Computed values

Formula & Symmetry & Functional & Mean atomic volume [Å³ per atom] \\
\hline
GaAl3N4 & P-43m & revPBE & 11.1 \\